Relaxed structures from a DFT study of these cases:
- a Si dangling bond (backed by two Si and one O) with Al in place of the Si near the interface of HfO2/SiO2 on Si(001)
- a Si dangling bond (backed by two Si and one O) near the interface of HfO2/SiO2 on Si(001)

They can include metastable forms and reference structures, such as a clean host or a free molecule. Learned potentials proposed many of the starting structures, and made any amorphous part.

A periodic cell (AlH3Hf33O130Si121, charge -1, net moment 1 μB), relaxed in r2SCAN:
288
Lattice="10.8885 0 0 0 10.8885 0 1.0762 -0.3654 37.9438" pbc="T T T"
O 2.826 2.781 0.109
O 8.354 8.089 0.157
Al 4.136 9.447 0.176
Si 4.029 3.874 0.279
Si 1.997 7.047 0.331
Si 9.475 9.263 0.258
Si 1.578 1.771 0.426
Si 7.214 6.975 0.502
Si 7.509 1.803 0.569
Si 9.17 3.589 0.599
Si 2.824 0.093 1.543
Si 0.256 8.149 1.534
Si 5.665 2.783 1.643
Si 8.486 0.019 1.704
Si 3.041 5.493 1.705
Si 5.647 8.227 1.673
Si 0.091 2.801 1.847
Si 8.314 5.391 1.793
Si 4.243 1.385 2.947
Si 1.552 9.57 2.949
Si 9.789 6.81 2.99
Si 7.035 9.559 3.021
Si 6.923 4.109 3.146
Si 1.573 4.183 3.056
Si 4.383 6.837 3.085
Si 9.79 1.304 3.176
Si 5.628 0.036 4.342
Si 2.929 8.212 4.336
Si 8.35 2.712 4.424
Si 2.936 2.757 4.362
Si 0.224 5.509 4.429
Si 8.41 8.184 4.36
Si 5.639 5.479 4.514
Si 0.264 10.837 4.468
Si 4.29 9.556 5.734
Si 1.608 1.383 5.764
Si 6.975 1.367 5.759
Si 4.254 4.096 5.794
Si 9.737 4.103 5.757
Si 7.059 6.846 5.785
Si 1.585 6.874 5.754
Si 9.741 9.514 5.787
Si 2.956 0.03 7.138
Si 8.358 0.008 7.101
Si 0.217 2.737 7.115
Si 5.638 2.738 7.124
Si 2.913 5.493 7.119
Si 8.395 5.462 7.146
Si 0.216 8.175 7.147
Si 5.663 8.204 7.117
Si 4.318 1.387 8.511
Si 9.717 1.373 8.462
Si 1.564 4.129 8.475
Si 7.002 4.092 8.483
Si 4.297 6.825 8.481
Si 9.751 6.82 8.52
Si 1.578 9.542 8.487
Si 7.026 9.558 8.492
Si 11.059 -0.009 9.818
Si 8.349 2.718 9.842
Si 2.957 2.796 9.823
Si 5.651 5.457 9.849
Si 5.693 0.033 9.863
Si 11.1 5.453 9.874
Si 2.954 8.193 9.851
Si 8.371 8.188 9.864
Si 1.563 1.393 11.066
Si 9.686 4.095 11.189
Si 1.586 6.831 11.212
Si 6.992 6.827 11.215
Si 4.354 9.547 11.199
Si 7.028 1.369 11.28
Si 4.318 4.115 11.263
Si 9.708 9.547 11.259
Si 2.965 0.098 12.401
Si 11.063 2.667 12.429
Si 2.966 5.523 12.601
Si 8.341 5.471 12.571
Si 5.682 8.19 12.629
Si 11.11 8.184 12.576
Si 8.331 -0.029 12.692
Si 5.678 2.739 12.653
Si 1.53 4.05 13.713
Si 1.668 9.618 13.749
Si 4.28 1.323 13.932
Si 9.787 1.335 13.927
Si 9.734 6.824 13.934
Si 7.015 4.13 14.027
Si 4.255 6.926 14.047
Si 7.003 9.492 14.155
Si 2.623 2.525 15.069
Si 10.937 5.19 15.075
Si 0.558 0.195 15.168
Si 8.729 2.979 15.188
Si 3.279 8.781 15.223
Si 5.094 10.409 15.242
Si 5.852 5.774 15.312
Si 8.239 7.855 15.461
O 1.569 1.399 15.626
O 9.845 4.092 15.693
O 7.059 6.773 15.781
H 0.837 5.816 16.162
O 3.053 3.34 16.413
O 8.173 2.202 16.521
H 5.365 -0.049 16.645
O 11.197 10.26 16.575
O 5.113 5.412 16.725
O 2.489 8.66 16.696
O 8.908 8.111 16.956
Si 1.283 9.371 17.54
O 6.462 3.549 17.914
Si 7.854 2.726 18.015
Si 2.585 3.394 17.958
O 10.025 5.927 17.998
O 1.06 3.987 18.086
Si 5.305 4.658 18.128
Si 9.783 7.519 18.195
O 11.223 8.258 18.236
O 9.214 3.486 18.515
O 2.675 1.912 18.578
O 3.817 4.226 18.645
Si 10.493 4.508 18.649
O 1.963 10.27 18.706
O 7.454 1.507 18.976
O 5.94 5.585 19.3
Si 2.064 0.773 19.53
O 9.002 7.756 19.631
O 11.45 1.29 19.898
O 6.662 10.083 19.994
O 10.719 4.758 20.223
Si 7.529 0.557 20.265
O 9.124 0.265 20.456
Si 6.382 5.199 20.811
O 2.928 0.597 20.882
Si 10.388 1.045 21.064
O 7.825 4.542 21.087
Si 9.194 8.004 21.226
Hf 5.994 8.811 21.322
O 5.278 4.167 21.443
O 6.379 6.672 21.514
O 10.363 8.965 21.595
O 7.07 1.224 21.655
O 3.247 5.77 21.667
Hf 9.716 4.477 21.831
O 10.029 2.43 21.907
O 4.14 8.243 21.876
O 9.318 6.592 22.08
O 7.855 8.582 22.059
O 2.846 3.154 22.175
Si 3.883 4.378 22.197
O 1.543 7.706 22.158
O 11.043 0.292 22.345
Si 3.009 7.198 22.373
O 5.386 10.29 22.584
Hf 3.145 1.045 22.795
Hf 0.688 9.245 23.132
O 11.288 4.824 23.151
Hf 7.581 6.649 23.336
O 2.581 9.965 23.293
Hf 6.574 0.861 23.544
O 4.899 1.97 23.591
O 1.586 1.823 23.74
O 6.467 5.021 23.819
O 3.834 4.616 23.854
Hf 10.431 1.549 23.968
O 8.405 1.992 24.011
O 8.856 4.877 23.954
O 3.344 7.223 24.047
O 5.876 7.631 24.039
Hf 4.433 9.209 24.136
Hf 1.842 3.838 24.181
Hf 10.425 6.043 24.74
O 11.458 7.838 24.666
O 10.629 10.609 24.739
O 8.726 7.463 24.792
O 6.218 10.158 24.898
Hf 7.497 3.618 25.016
Hf 5.038 5.936 24.986
O 3.714 0.343 25.062
O 10.995 3.082 25.264
O 1.376 5.49 25.47
O 6.578 1.682 25.551
Hf 4.539 2.205 25.732
O 2.714 3.017 25.902
O 5.583 4.021 25.926
Hf 2.154 7.325 26.015
O 3.713 8.781 26.037
O 6.696 6.28 26.323
O 3.756 6.032 26.505
O 8.596 9.778 26.527
O 9.785 6.003 26.612
Hf 6.81 -0.238 26.768
O 1.452 0.78 26.847
Hf 8.293 7.595 26.791
Hf 10.515 10.425 26.798
O 7.992 3.766 26.906
O 1.278 9.126 26.873
Hf 3.014 10.479 26.917
O 9.919 1.458 27.036
Hf 0.934 2.719 27.167
O 4.691 0.889 27.355
O 6.487 8.824 27.564
Hf 6.506 4.921 27.896
O 9.968 7.955 28.021
O 1.948 6.914 28.071
O 7.263 1.14 28.196
O 10.386 3.921 28.2
O 2.238 3.797 28.316
Hf 8.873 2.502 28.386
O 4.903 3.669 28.446
Hf 3.376 5.476 28.495
O 8.017 6.183 28.547
Hf 9.949 5.86 28.759
O 5.221 6.392 28.847
O 2.769 9.731 28.875
O 10.616 10.341 28.875
Hf 0.83 8.517 28.984
Hf 5.594 1.884 29.215
O 0.921 1.872 29.339
O 7.297 3.481 29.404
Hf 5.753 8.335 29.4
O 5.408 10.497 29.669
O 3.72 1.514 29.89
O 11.07 6.938 30.106
Hf 2.35 2.977 30.202
O 9.28 1.891 30.271
O 2.903 5.114 30.374
O 7.368 8.203 30.373
Hf 3.604 10.371 30.537
Hf 10.897 0.496 30.591
O 9.531 4.68 30.726
O 4.396 8.481 30.895
O 0.91 9.366 30.887
O 5.84 2.516 31.235
Hf 7.922 3.256 31.406
O 1.935 0.862 31.602
O 1.042 3.695 31.641
Si 10.566 4.513 31.95
Si 7.703 8.401 31.944
O 3.491 3.383 32.065
O 7.062 4.936 32.075
O 9.166 7.838 32.187
Hf 11.159 7.876 32.155
O 9.871 0.098 32.27
O 2.387 7.218 32.256
O 7.46 9.95 32.309
Si 4.82 2.602 32.514
Hf 2.507 5.191 32.464
O 7.794 1.702 32.607
O 11.227 5.821 32.612
O 3.19 9.839 32.704
O 6.493 7.591 32.761
Si 8.399 0.248 32.923
O 4.249 1.11 32.856
O 4.712 5.947 32.94
Si 2.731 0.479 32.999
O 9.737 3.599 33.042
Hf 4.039 7.954 32.991
Si 6.363 5.938 33.103
O 5.43 3.316 33.841
O 11.171 8.734 33.928
O 1.909 0.787 34.313
O 2.41 5.18 34.41
O 8.255 0.075 34.541
O 7.168 5.835 34.513
Si 9.964 3.446 34.717
O 3.384 7.578 34.815
O 11.49 2.89 35.039
O 8.761 2.522 35.223
O 9.626 4.926 35.249
O 9.231 7.476 35.222
O 3.474 2.542 35.301
Si 1.94 1.969 35.445
Si 5.101 2.8 35.38
Si 10.729 8.145 35.365
O 6.186 1.571 35.505
Si 8.47 6.066 35.481
Si 2.403 6.418 35.456
Si 7.798 1.248 35.561
O 11.787 6.969 35.694
O 5.436 3.814 36.606
O 10.805 9.227 36.596
O 1.838 1.299 36.907
O 2.782 5.813 36.909
O 7.872 5.981 36.98
O 8.165 0.802 37.051
H 10.72 3.634 37.203
O 4.022 7.87 37.772

A periodic cell (AlH3Hf33O130Si121, charge -1, net moment 1 μB), relaxed in r2SCAN:
288
Lattice="10.8885 0 0 0 10.8885 0 1.0762 -0.3654 37.9438" pbc="T T T"
O 2.84 2.779 0.094
O 8.359 8.096 0.143
Si 4.042 3.877 0.282
Si 1.984 7.017 0.343
Si 9.486 9.267 0.259
Si 1.563 1.816 0.419
Si 7.262 6.948 0.495
Si 7.511 1.798 0.583
Si 9.176 3.58 0.608
Al 3.989 9.295 0.68
Si 0.257 8.146 1.542
Si 2.772 0.188 1.63
Si 8.507 0.02 1.711
Si 5.676 2.797 1.653
Si 3.045 5.481 1.718
Si 8.338 5.383 1.807
Si 5.755 8.155 1.78
Si 0.095 2.813 1.867
Si 4.274 1.42 3.001
Si 9.801 6.812 3.013
Si 1.543 9.555 2.988
Si 1.583 4.182 3.086
Si 4.373 6.81 3.133
Si 7.084 9.583 3.08
Si 9.802 1.304 3.193
Si 6.934 4.115 3.163
Si 5.644 0.042 4.378
Si 8.362 2.716 4.429
Si 2.944 2.77 4.401
Si 2.939 8.214 4.366
Si 8.439 8.181 4.397
Si 0.272 -0.04 4.497
Si 0.234 5.512 4.45
Si 5.659 5.471 4.547
Si 1.623 1.387 5.795
Si 6.997 1.379 5.781
Si 4.266 4.099 5.828
Si 9.745 4.102 5.772
Si 7.074 6.849 5.813
Si 1.595 6.874 5.779
Si 9.762 9.512 5.818
Si 4.301 9.559 5.762
Si 8.377 0.013 7.11
Si 0.224 2.743 7.126
Si 5.654 2.741 7.14
Si 2.926 5.498 7.136
Si 5.674 8.207 7.133
Si 2.97 0.031 7.157
Si 8.409 5.459 7.16
Si 0.234 8.175 7.169
Si 4.33 1.393 8.525
Si 9.728 1.379 8.476
Si 1.573 4.133 8.486
Si 7.016 4.095 8.499
Si 4.308 6.832 8.496
Si 9.761 6.821 8.533
Si 1.593 9.544 8.507
Si 7.042 9.562 8.5
Si 11.069 -0.005 9.82
Si 8.362 2.723 9.846
Si 2.967 2.801 9.822
Si 5.707 0.035 9.862
Si 5.662 5.461 9.853
Si 11.11 5.456 9.877
Si 2.97 8.197 9.857
Si 8.383 8.192 9.864
Si 1.576 1.397 11.064
Si 9.697 4.098 11.191
Si 1.598 6.834 11.213
Si 7.006 6.831 11.213
Si 4.371 9.548 11.2
Si 7.041 1.372 11.28
Si 4.329 4.118 11.263
Si 9.717 9.552 11.258
Si 2.981 0.102 12.387
Si 11.073 2.668 12.418
Si 5.688 2.743 12.643
Si 2.977 5.526 12.595
Si 8.353 5.476 12.559
Si 5.695 8.192 12.62
Si 11.12 8.189 12.568
Si 8.344 -0.027 12.686
Si 1.538 4.052 13.702
Si 1.681 9.623 13.735
Si 4.288 1.329 13.92
Si 9.798 1.34 13.918
Si 9.742 6.829 13.924
Si 7.026 4.136 14.013
Si 4.264 6.933 14.038
Si 7.014 9.493 14.146
Si 2.63 2.527 15.052
Si 10.944 5.193 15.06
Si 0.57 0.199 15.151
Si 8.739 2.987 15.171
Si 3.29 8.787 15.206
Si 5.101 10.412 15.223
Si 5.862 5.777 15.294
Si 8.246 7.857 15.447
O 1.579 1.402 15.619
O 9.854 4.097 15.69
O 7.067 6.776 15.775
H 0.843 5.818 16.148
O 3.063 3.341 16.401
O 8.176 2.212 16.506
H 5.375 -0.046 16.627
O 11.204 10.262 16.56
O 5.127 5.406 16.711
O 2.497 8.659 16.683
O 8.912 8.114 16.948
Si 1.29 9.371 17.519
Si 2.592 3.397 17.941
O 6.468 3.546 17.927
Si 7.862 2.727 18
O 10.031 5.93 17.994
O 1.068 3.989 18.078
Si 5.311 4.658 18.114
Si 9.79 7.524 18.18
O 11.228 8.263 18.227
O 9.221 3.485 18.51
O 2.68 1.917 18.57
O 3.822 4.228 18.634
Si 10.5 4.508 18.633
O 1.967 10.269 18.692
O 7.474 1.501 18.961
O 5.938 5.589 19.292
Si 2.067 0.773 19.51
O 9.011 7.758 19.625
O 0.563 1.29 19.885
O 6.667 10.083 19.985
O 10.723 4.755 20.212
Si 7.535 0.558 20.252
O 9.127 0.259 20.463
Si 6.379 5.196 20.799
O 2.927 0.599 20.869
Si 10.395 1.043 21.053
O 7.823 4.544 21.086
Si 9.195 8 21.218
Hf 5.996 8.806 21.302
O 5.277 4.163 21.436
O 6.371 6.667 21.512
O 7.068 1.228 21.641
O 10.355 8.966 21.605
O 3.247 5.77 21.663
Hf 9.718 4.476 21.813
O 10.032 2.427 21.901
O 4.144 8.243 21.888
O 7.85 8.574 22.048
O 9.32 6.589 22.075
O 2.84 3.156 22.167
Si 3.882 4.376 22.189
O 1.545 7.708 22.153
O 11.059 0.295 22.334
Si 3.009 7.196 22.371
O 5.397 10.281 22.573
Hf 3.137 1.045 22.776
O 11.286 4.823 23.145
Hf 0.69 9.246 23.127
Hf 7.577 6.64 23.324
O 2.585 9.967 23.288
Hf 6.573 0.86 23.527
O 4.893 1.962 23.578
O 1.588 1.825 23.738
O 3.835 4.61 23.848
O 6.464 5.014 23.82
Hf 10.432 1.551 23.952
O 8.404 1.989 24.004
O 8.854 4.874 23.951
O 3.34 7.216 24.046
O 5.876 7.62 24.042
Hf 4.437 9.202 24.122
Hf 1.841 3.838 24.172
Hf 10.422 6.042 24.729
O 11.456 7.838 24.662
O 10.629 10.613 24.732
O 8.721 7.459 24.784
O 6.217 10.156 24.889
Hf 7.499 3.614 25.011
Hf 5.035 5.931 24.983
O 3.713 0.342 25.063
O 10.992 3.08 25.258
O 6.574 1.68 25.54
O 1.372 5.489 25.465
Hf 4.535 2.202 25.717
O 2.712 3.019 25.898
O 5.582 4.017 25.93
Hf 2.151 7.324 26.009
O 3.711 8.779 26.028
O 6.692 6.279 26.325
O 3.752 6.028 26.504
O 8.597 9.776 26.52
O 9.781 6.002 26.605
Hf 6.814 -0.236 26.753
O 1.451 0.78 26.847
Hf 8.291 7.592 26.78
Hf 10.517 10.427 26.789
O 7.989 3.763 26.905
O 1.276 9.127 26.868
Hf 3.016 10.478 26.907
O 9.918 1.458 27.035
Hf 0.932 2.719 27.155
O 4.687 0.897 27.352
O 6.485 8.829 27.558
Hf 6.503 4.92 27.891
O 9.966 7.952 28.015
O 1.942 6.911 28.068
O 7.259 1.14 28.189
O 10.383 3.919 28.198
O 2.233 3.794 28.314
Hf 8.87 2.501 28.381
O 4.898 3.675 28.453
Hf 3.373 5.475 28.49
O 8.015 6.18 28.546
Hf 9.947 5.86 28.749
O 5.216 6.396 28.845
O 2.766 9.728 28.871
O 10.612 10.339 28.871
Hf 0.827 8.516 28.977
Hf 5.59 1.884 29.206
O 0.915 1.87 29.344
O 7.292 3.476 29.403
Hf 5.752 8.337 29.39
O 5.403 10.496 29.666
O 3.717 1.513 29.89
O 11.063 6.938 30.105
Hf 2.347 2.974 30.197
O 9.271 1.885 30.271
O 2.897 5.113 30.373
O 7.365 8.212 30.37
Hf 3.599 10.37 30.529
Hf 10.89 0.493 30.587
O 9.527 4.671 30.728
O 4.393 8.479 30.89
O 0.906 9.364 30.884
O 5.839 2.511 31.234
Hf 7.917 3.251 31.4
O 1.933 0.857 31.603
O 1.04 3.691 31.644
Si 7.699 8.405 31.941
Si 10.562 4.507 31.951
O 3.49 3.381 32.065
O 7.065 4.934 32.077
Hf 11.153 7.872 32.146
O 9.161 7.84 32.188
O 9.869 0.1 32.275
O 2.381 7.213 32.251
O 7.456 9.952 32.319
Si 4.82 2.601 32.513
Hf 2.5 5.184 32.456
O 7.793 1.706 32.618
O 11.222 5.817 32.611
O 3.193 9.837 32.705
O 6.49 7.593 32.758
Si 8.398 0.251 32.928
O 4.248 1.111 32.865
O 4.713 5.944 32.937
Si 2.732 0.477 32.996
O 9.738 3.595 33.048
Hf 4.035 7.948 32.97
Si 6.363 5.939 33.098
O 5.434 3.313 33.842
O 11.173 8.731 33.923
O 1.913 0.786 34.315
O 2.414 5.185 34.406
O 8.251 0.078 34.55
O 7.169 5.842 34.511
Si 9.966 3.447 34.719
O 3.393 7.587 34.812
O 11.493 2.893 35.04
O 8.768 2.522 35.245
O 9.236 7.479 35.226
O 3.476 2.547 35.304
O 9.627 4.928 35.252
Si 1.942 1.974 35.439
Si 5.103 2.806 35.38
Si 2.41 6.426 35.446
Si 10.736 8.148 35.362
O 6.182 1.568 35.514
Si 8.473 6.068 35.476
Si 7.799 1.253 35.57
O 11.794 6.973 35.695
O 5.444 3.819 36.606
O 10.816 9.23 36.594
O 1.839 1.305 36.904
O 2.795 5.82 36.9
O 7.873 5.985 36.977
O 8.141 0.792 37.065
H 10.728 3.632 37.213
O 4.046 7.847 37.803

A periodic cell (AlH3Hf33O130Si121), relaxed in r2SCAN:
288
Lattice="10.8885 0 0 0 10.8885 0 1.0762 -0.3654 37.9438" pbc="T T T"
O 2.834 2.781 0.115
O 8.351 8.1 0.162
Si 9.482 9.268 0.243
Si 4.039 3.877 0.268
Si 1.976 7.013 0.325
Si 1.552 1.817 0.407
Si 7.253 6.947 0.48
Si 7.506 1.797 0.559
Si 9.172 3.586 0.59
Al 3.99 9.309 0.648
Si 0.252 8.143 1.528
Si 2.766 0.19 1.618
Si 5.674 2.794 1.64
Si 8.503 0.024 1.697
Si 3.041 5.481 1.705
Si 8.334 5.383 1.796
Si 5.744 8.157 1.764
Si 0.086 2.816 1.857
Si 4.272 1.417 2.987
Si 9.797 6.81 3.001
Si 1.54 9.549 2.973
Si 6.934 4.111 3.15
Si 1.58 4.182 3.07
Si 4.367 6.808 3.119
Si 7.077 9.584 3.061
Si 9.798 1.304 3.18
Si 5.641 0.041 4.371
Si 8.36 2.714 4.431
Si 2.941 2.768 4.392
Si 0.232 5.509 4.441
Si 2.935 8.21 4.365
Si 8.431 8.182 4.387
Si 0.271 -0.042 4.487
Si 5.657 5.471 4.537
Si 1.617 1.386 5.786
Si 6.99 1.376 5.777
Si 4.263 4.101 5.818
Si 9.745 4.104 5.768
Si 7.069 6.848 5.804
Si 1.588 6.87 5.775
Si 9.757 9.514 5.807
Si 4.299 9.558 5.756
Si 8.372 0.012 7.115
Si 0.222 2.74 7.13
Si 5.649 2.742 7.142
Si 2.922 5.497 7.14
Si 5.672 8.204 7.136
Si 2.964 0.031 7.157
Si 8.405 5.461 7.161
Si 0.228 8.176 7.169
Si 4.326 1.391 8.526
Si 9.726 1.375 8.479
Si 1.572 4.13 8.49
Si 7.012 4.095 8.501
Si 4.306 6.828 8.5
Si 9.758 6.82 8.536
Si 1.587 9.544 8.506
Si 7.038 9.559 8.505
Si 11.067 -0.008 9.834
Si 2.965 2.798 9.837
Si 5.704 0.036 9.873
Si 8.357 2.72 9.858
Si 5.659 5.459 9.866
Si 11.108 5.454 9.888
Si 2.963 8.195 9.867
Si 8.379 8.188 9.879
Si 1.572 1.395 11.079
Si 9.693 4.097 11.202
Si 1.593 6.832 11.224
Si 7 6.829 11.229
Si 4.364 9.55 11.208
Si 7.036 1.37 11.293
Si 4.326 4.117 11.278
Si 9.715 9.548 11.272
Si 2.975 0.1 12.412
Si 11.069 2.668 12.44
Si 2.972 5.525 12.613
Si 8.348 5.473 12.585
Si 5.69 8.194 12.64
Si 11.117 8.184 12.588
Si 8.337 -0.029 12.704
Si 5.685 2.739 12.666
Si 1.536 4.051 13.721
Si 1.676 9.619 13.755
Si 4.287 1.324 13.945
Si 9.793 1.335 13.936
Si 9.741 6.826 13.945
Si 7.02 4.131 14.039
Si 4.26 6.93 14.055
Si 7.008 9.494 14.167
Si 2.628 2.526 15.078
Si 10.945 5.191 15.087
Si 0.563 0.193 15.175
Si 8.734 2.977 15.199
Si 3.283 8.782 15.233
Si 5.853 5.775 15.321
Si 5.099 10.41 15.255
Si 8.244 7.856 15.471
O 1.574 1.398 15.625
O 9.851 4.091 15.693
O 7.063 6.774 15.78
H 0.849 5.817 16.169
O 3.054 3.346 16.416
O 8.178 2.195 16.524
O 11.199 10.253 16.573
H 5.374 -0.046 16.656
O 5.106 5.42 16.726
O 2.489 8.655 16.698
O 8.912 8.114 16.959
Si 1.283 9.367 17.546
O 6.465 3.558 17.892
Si 7.851 2.728 18.017
Si 2.584 3.395 17.964
O 10.023 5.924 17.99
O 1.059 3.988 18.084
Si 5.305 4.659 18.128
Si 9.783 7.515 18.201
O 11.224 8.253 18.238
O 9.214 3.485 18.512
O 2.675 1.91 18.573
O 3.818 4.225 18.646
Si 10.492 4.508 18.65
O 1.964 10.27 18.703
O 7.437 1.515 18.977
O 5.942 5.584 19.297
Si 2.065 0.774 19.529
O 8.997 7.75 19.631
O 11.45 1.292 19.892
O 6.659 10.082 19.986
O 10.716 4.763 20.221
Si 7.526 0.556 20.26
O 9.123 0.268 20.437
Si 6.378 5.198 20.811
O 2.929 0.596 20.878
Si 10.384 1.045 21.055
O 7.822 4.541 21.085
Si 9.189 8.002 21.226
Hf 5.989 8.812 21.316
O 5.274 4.165 21.439
O 6.373 6.672 21.512
O 10.358 8.965 21.586
O 7.073 1.218 21.654
O 3.243 5.768 21.663
Hf 9.71 4.476 21.829
O 10.023 2.429 21.899
O 4.137 8.242 21.881
O 9.314 6.592 22.081
O 7.849 8.582 22.055
O 2.84 3.153 22.17
Si 3.878 4.376 22.193
O 1.539 7.706 22.151
O 11.036 0.292 22.336
Si 3.003 7.195 22.369
O 5.381 10.289 22.579
Hf 3.14 1.044 22.791
O 11.283 4.824 23.147
Hf 0.683 9.244 23.125
Hf 7.573 6.647 23.333
O 2.574 9.965 23.289
Hf 6.569 0.858 23.541
O 4.894 1.969 23.587
O 1.58 1.822 23.735
O 6.46 5.018 23.818
O 3.829 4.612 23.85
Hf 10.424 1.548 23.957
O 8.398 1.992 24.008
O 8.85 4.874 23.95
O 3.336 7.218 24.045
O 5.87 7.626 24.039
Hf 4.427 9.204 24.127
Hf 1.836 3.837 24.174
Hf 10.419 6.041 24.734
O 11.451 7.837 24.66
O 10.622 10.61 24.732
O 8.719 7.461 24.789
O 6.21 10.154 24.894
Hf 7.493 3.616 25.012
Hf 5.03 5.933 24.982
O 3.706 0.344 25.058
O 10.987 3.081 25.257
O 6.571 1.678 25.549
O 1.368 5.488 25.468
Hf 4.532 2.206 25.724
O 2.706 3.017 25.898
O 5.577 4.02 25.927
Hf 2.145 7.324 26.008
O 3.705 8.78 26.03
O 6.688 6.278 26.322
O 3.748 6.03 26.504
O 8.59 9.775 26.522
O 9.776 5.998 26.607
Hf 6.806 -0.241 26.759
O 1.443 0.78 26.846
Hf 8.285 7.592 26.784
Hf 10.509 10.426 26.787
O 7.984 3.762 26.906
O 1.268 9.125 26.867
Hf 3.008 10.479 26.905
O 9.911 1.458 27.032
Hf 0.924 2.719 27.153
O 4.68 0.892 27.353
O 6.482 8.82 27.558
Hf 6.496 4.919 27.889
O 9.96 7.949 28.017
O 1.933 6.908 28.068
O 7.254 1.135 28.193
O 10.377 3.916 28.2
O 2.227 3.791 28.314
Hf 8.863 2.499 28.378
O 4.891 3.667 28.446
Hf 3.365 5.473 28.486
O 8.008 6.177 28.547
Hf 9.94 5.857 28.747
O 5.209 6.389 28.845
O 2.758 9.724 28.866
O 10.605 10.337 28.871
Hf 11.709 8.515 28.974
Hf 5.583 1.881 29.202
O 0.909 1.867 29.345
O 7.283 3.473 29.402
Hf 5.747 8.33 29.388
O 5.394 10.486 29.661
O 3.713 1.507 29.894
O 11.055 6.938 30.108
Hf 2.342 2.969 30.194
O 9.263 1.883 30.272
O 2.893 5.111 30.372
O 7.361 8.207 30.37
Hf 3.59 10.363 30.523
Hf 10.883 0.491 30.583
O 9.518 4.668 30.729
O 4.386 8.471 30.89
O 0.904 9.363 30.882
O 5.834 2.505 31.234
Hf 7.91 3.246 31.393
O 1.928 0.855 31.605
O 1.035 3.689 31.642
Si 10.557 4.505 31.947
Si 7.691 8.404 31.939
O 3.483 3.378 32.066
O 7.06 4.93 32.078
Hf 11.145 7.868 32.133
O 9.153 7.842 32.197
O 9.863 0.094 32.274
O 2.373 7.211 32.25
O 7.444 9.952 32.316
Hf 2.492 5.182 32.445
Si 4.813 2.597 32.508
O 7.788 1.707 32.626
O 11.214 5.815 32.612
O 3.191 9.835 32.706
O 6.482 7.591 32.758
Si 8.391 0.248 32.92
O 4.243 1.113 32.878
O 4.707 5.94 32.937
Si 2.728 0.474 32.993
O 9.736 3.591 33.049
Hf 4.03 7.946 32.96
Si 6.356 5.938 33.092
O 5.428 3.313 33.839
O 11.178 8.722 33.921
O 1.91 0.783 34.315
O 2.404 5.177 34.403
O 8.245 0.071 34.546
O 7.161 5.841 34.51
Si 9.961 3.444 34.711
O 3.39 7.584 34.813
O 11.486 2.892 35.046
O 9.234 7.476 35.234
O 3.471 2.546 35.318
O 8.768 2.519 35.253
O 9.622 4.922 35.256
Si 1.936 1.973 35.429
Si 5.098 2.803 35.368
Si 2.406 6.422 35.432
Si 10.737 8.14 35.352
O 6.177 1.567 35.519
Si 8.469 6.064 35.464
Si 7.794 1.25 35.555
O 11.794 6.971 35.713
O 5.439 3.815 36.603
O 10.807 9.229 36.588
O 1.829 1.306 36.902
O 2.798 5.814 36.891
O 7.869 5.982 36.972
O 8.132 0.784 37.057
H 10.741 3.642 37.206
O 4.035 7.852 37.809
